DFT results

compound	case	functional	remark	alloy formation energy referenced to the corresponding SnGeSe4 and SnGeS4 sheets [meV/atom]
ordered Sn0.5Ge0.5Se1.25S0.75	freestanding sheet	LAK	doubtful: it includes the strain energy of another functional's geometry	-1.901
ordered Sn0.5Ge0.5Se0.75S1.25	freestanding sheet	PBE+D3(BJ)	doubtful: it includes the strain energy of another functional's geometry	-1.445